* Bi2Sr2Ba2S [I4/mmm]: SOGGA (remark: doubtful: the cell and its end members may not have kept one structure) energy of mixing from Sr4Bi2S and Ba4Bi2S in the I4/mmm structure -74.02 meV/atom
* Bi2SrBa3S [Immm]: DFT (LDA) (remark: doubtful: the cell and its end members may not have kept one structure) energy of mixing from Sr4Bi2S and Ba4Bi2S in the I4/mmm structure -30.64 meV/atom